Compound	Symmetry	Method	E_form [eV/atom]
RbTlTi2O5	C2/m, no. 12	r2SCAN	-2.7
RbW2O6	Fd-3m	r2SCAN	-2.3